Calculated properties

a free-standing (110) film of 8 cation layers cut from tetragonal (P42/nmc) ZrO2, indexed on a 3.6 × 3.6 × 5.2 Å cell, with 2 × (O replaced by 2 F) on each face per 26 Å² cell / HSE06 on r2SCAN+rVV10 geometries (remark: not checked against measurements; the bare film is only metastable; it may have no barrier to the lower form; only metastable) / substitution energy per O replaced with 2 F, relative to the clean slab, with HF as reactant and H$_2$O as by-product (negative if exothermic) -2.534 eV / ionization potential change ΔI compared with the bare slab (bulk valence band top to vacuum level, both faces averaged) 0.09 eV
unsupported 8-cation-layer (011) slab cleaved from ferroelectric o-Hf$_{0.5}$Zr$_{0.5}$O$_2$ (Pca21), polar axis c, Hf and Zr in alternate planes, at -1.5% biaxial strain, with 1 × (OH⁻ added on the positive face and H⁺ added on the negative face) per 36 Å² cell / HSE06 on r2SCAN+rVV10 geometries (remark: not checked against measurements; the bare film is only metastable) / H$_2$O uptake energy of the bare film, normalised to the number of charge pairs placed on its faces (negative if favourable) -2.885 eV
unsupported 8-cation-layer (101) slab cleaved from ferroelectric o-HfO$_2$ (Pca21), polar axis c, with 1 HCl taken up on each face per 36 Å² cell / one-shot HSE06 on r2SCAN+rVV10 orbitals and geometries (remark: not checked against measurements; includes the effect of the field from its faces' net charge; the bare film is only metastable; it may have no barrier to the lower form; only metastable) / ΔE$_{ads}$ per HCl vs. the bare slab (exothermic if negative) -2.705 eV
substrate-free film of 6 cation layers cut parallel to (0001) from a wurtzite-type AlN crystal (P63mc), 2×2 cell, with 4 × (OH⁻ added on the positive face and H⁺ added on the negative face) per 33 Å² cell / r2SCAN+rVV10 (remark: not checked against measurements; unsure, as the film's gap is nearly or fully closed in r2SCAN+rVV10; includes the effect of the field from its faces' net charge; the bare film is only metastable) / H$_2$O uptake energy of the bare film, normalised to the number of charge pairs placed on its faces (negative if favourable) -4.402 eV
a free-standing (0001) film of 6 cation layers cut from wurtzite (P63mc) ZnO, 2×2 cell, with 4 × (Cl⁻ added on the positive face and H⁺ added on the negative face) per 36 Å² cell / r2SCAN on r2SCAN+rVV10 geometries (remark: not checked against measurements; includes the effect of the field from its faces' net charge; the bare film is only metastable) / HCl uptake energy of the bare film, normalised to the number of charge pairs placed on its faces (negative if favourable) -1.503 eV
free-standing θ-Al$_2$O$_3$(001) slab (C2/m) with 6 cation layers, indexed on a 11.8 × 2.9 × 5.6 Å cell, 2×1 cell, with 2 × (O replaced by NH) on each face per 34 Å² cell / LDA on r2SCAN+rVV10 geometries (remark: not checked against measurements) / E$_{sub}$ per O replaced by NH (referenced to the clean slab, NH$_3$ consumed, H$_2$O formed, negative if favored) 0.536 eV